{"formula": "zb Zn₀.₆₇Mg₀.₃₃O with 4.17% anion substitution by Se", "case": "cell and ions relaxed to zero stress, single Zn₃₂Mg₁₆O₄₆Se₂ SQS cell", "xc": "r²SCAN+rVV10", "mean Bader charge of Zn [e]": 1.24, "mean Bader charge of Mg [e]": 1.73, "mean Bader charge of O [e]": -1.42, "mean Bader charge of Se [e]": -0.89}
{"formula": "layered hexagonal (held flat) Zn0.67Mg0.33O with uncompensated vacancies on 4.17% of the O sites", "case": "cell and ions relaxed to zero stress, single Zn₃₂Mg₁₆O₄₆ SQS cell", "xc": "r²SCAN+rVV10", "mean Bader charge of Zn [e]": 1.22, "mean Bader charge of Mg [e]": 1.74, "mean Bader charge of O [e]": -1.45}
{"formula": "zb Zn₀.₆₇Mg₀.₃₃O with 8.33% anion substitution by S", "case": "cell and ions relaxed to zero stress, single Zn₃₂Mg₁₆O₄₄S₄ SQS cell", "xc": "r²SCAN+rVV10", "mean Bader charge of Zn [e]": 1.23, "mean Bader charge of Mg [e]": 1.73, "mean Bader charge of O [e]": -1.43, "mean Bader charge of S [e]": -1.00}
{"formula": "vacancy-compensated Ce-doped zinc-blende ZnO (Ce on 2.08% and vacancies on 2.08% of cation sites)", "case": "cell and ions relaxed to zero stress, single Zn₄₆CeO₄₈ SQS cell", "xc": "r²SCAN+rVV10", "mean Bader charge of Zn [e]": 1.28, "mean Bader charge of Ce [e]": 2.35, "mean Bader charge of O [e]": -1.28}
{"formula": "Mg-doped rocksalt ZnS with 8.33% of the cation sites substituted", "case": "cell and ions relaxed to zero stress, single Zn₄₄Mg₄S₄₈ SQS cell", "xc": "r²SCAN+rVV10", "mean Bader charge of Zn [e]": 1.04, "mean Bader charge of Mg [e]": 1.70, "mean Bader charge of S [e]": -1.10}